Simulation summary

crystal & system & functional & result \\
\hline
gaseous Hf(NHtBu)(OMe)3 & - & PBE0-D3(BJ) & dipole moment 0.12 D; HOMO energy -6.25 eV; calculated HOMO-LUMO gap 5.95 eV; zero-point energy 685.3 kJ/mol; standard entropy at 298 K 616 J/(mol K); harmonic wavenumber of the strongest infrared band 1225 cm-1 \\
gaseous AlCl2(hfac) & name: dichloro(hexafluoroacetylacetonato)aluminium & ωB97M-V without VV10//ωB97X-D3(BJ) & dipole moment 3.88 D \\